- LaGdCl₆ in R3: r2SCAN crystallographic density Dx 2.98 g/cm3, signed distance to the hull of all other phases (positive above) 76 meV atom⁻¹, atomization energy per atom 4.59 eV per atom
- CuMgAlO3 in R3m: r2SCAN crystallographic density Dx 4.48 g/cm3, atomization energy per atom 5.35 eV per atom
- Mg₂Zr₃N₅ in I4/mmm: PBEsol crystallographic density Dx 5.76 g/cm3, signed distance to the hull of all other phases (positive above) 21 meV atom⁻¹, N(EF) 0.13 per eV per atom
- Mg₄GeBiI in P3̄m1: r²SCAN+rVV10 crystallographic density Dx 4.48 g/cm3, signed distance to the hull of all other phases (positive above) 27 meV atom⁻¹, atomization energy per atom 2.68 eV per atom
- CuBTe₂ in Pna2₁: r²SCAN+rVV10 crystallographic density Dx 6.38 g/cm3, atomization energy per atom 3.73 eV per atom
- AlSiCN in P3m1: r²SCAN+rVV10 crystallographic density Dx 3.25 g/cm3, signed distance to the hull of all other phases (positive above) 30 meV atom⁻¹, atomization energy per atom 6.24 eV per atom
- Th4Ge3 in I-43d: r2SCAN crystallographic density Dx 10.06 g/cm3, atomization energy per atom 5.82 eV per atom, N(EF) 0.753 per eV per atom
- Y₂ScIrS₆ in P2₁/c: r2SCAN crystallographic density Dx 5.07 g/cm3, signed distance to the hull of all other phases (positive above) 72 meV atom⁻¹, atomization energy per atom 5.52 eV per atom